Al₇BN₈ in Cm, silicon interstitial defect, an ordered alloy
functional: G0W0@r2SCAN + r2SCAN relaxation energies
remark: a lower state may be missing; the host's gap may be too narrow; not converged with the cell's size; not checked against measurements
(2+/+) CTL above the VBM: 3.58 eV
(-/2-) CTL above the VBM: 4.78 eV

In₃AlAs₄ in P4̄3m, rhenium dopant on an aluminum site, an ordered alloy
functional: G0W0@r2SCAN + r2SCAN+rVV10 relaxation energies
remark: spin-orbit coupling matters here, and is left out; less sure for a partly filled d or f shell; not converged with the cell's size; not checked against measurements
(+/0) CTL above the VBM: 0.61 eV